Calculated properties

Q: What does PET-OMat-S (machine-learned potential) give for HfZrTi2Si4 (Pm) ((001) biaxial strain, ε = -1%)?
A: The strain energy per atom is 2.732 meV/atom and the ⟨σ∥⟩ (tension positive) is -2.712 GPa.

Q: What does DFT (PBE) give for a sheet of PbBi2Se4?
A: The VBM depth below vacuum is 5.97 eV.

Task: estimate the PET-OMat-S (machine-learned potential) result for HfIr2NiSi4 (Pm).
Answer: formation energy from the elements -0.43 eV atom⁻¹

Q: What does DFT (PBEsol) give for Ga3As2Sb (P3m1) (same cell size and shape as In3As2Sb) (remark: doubtful)?
A: The average DOS within approximately ±0.2 eV of the Fermi level is 0.067 states/eV per atom.

Q: What does DFT (PBE) give for ZrMoC2 (R-3m) (-3.6% [0001] uniaxial strain)?
A: The average DOS within approximately ±0.2 eV of the Fermi level is 0.363 states/eV per atom, the avg. Fermi velocity vF is 4.689 10⁵ m/s, the strain energy per atom is 20.98 meV/atom and the uniaxial stress σ (positive in tension) is -15.96 GPa.

Task: estimate the DFT (PBEsol) result for molybdenum phosphide (P6_3/mmc).
Answer: lowest optical phonon frequency at Γ (imaginary shown as negative) 178.7 cm⁻¹

Task: estimate the PET-OMat-S (machine-learned potential) result for gamma′-Fe4C.
Answer: GH 47.18 GPa, polycrystalline Young's modulus (Hill) 131.2 GPa, elastic stiffness c11 314.1 GPa, elastic stiffness c12 143.6 GPa and elastic stiffness c44 31.05 GPa

Task: estimate the WC result for cubic perovskite BaNbO3.
Answer: theoretical E_gap 0.00 eV

Task: estimate the PBE0 result for CdHgSSe (P3m1).
Answer: theoretical E_gap 1.23 eV

Task: estimate the rev-vdW-DF2 result for WReS4 (P-6m2) (at a pressure of 1 GPa).
Answer: magnetic moment per atom 0.04 μB/atom

Q: What does PBE+D3(BJ) give for hafnium diselenide (P2_1/c)?
A: The GH is 38.24 GPa and the polycrystalline Young's modulus (Hill) is 95.45 GPa.

Task: estimate the rev-vdW-DF2 result for Ge2Sc2O5 (P-3m1).
Answer: electron band mass 0.63 m_0

Q: What does r2SCAN+rVV10 give for RhCo (P-6m2)?
A: The mean atomic volume is 12.4 Å³/atom.

Task: estimate the DFT (PBEsol) result for Sr2ZrTiO6 (I4/m) (+1% [001] uniaxial strain).
Answer: lowest optical phonon frequency at Γ (imaginary shown as negative) 33.04 cm⁻¹, relative permittivity εr (electronic contribution, averaged over directions) 5.380, long-wavelength refractive index n∞ averaged over polarisation directions 2.320 and birefringence (ne − no) 0.011

Task: estimate the DFT (PBEsol) result for rock-salt scandium monosulfide.
Answer: average DOS within approximately ±0.2 eV of the Fermi level 0.507 states/eV per atom and avg. Fermi velocity vF 7.512 10⁵ m/s

Task: estimate the DFT (PBEsol) result for a sheet of molybdenum trichloride (both in-plane lattice constants changed by +2.4%).
Answer: VBM depth below vacuum 5.28 eV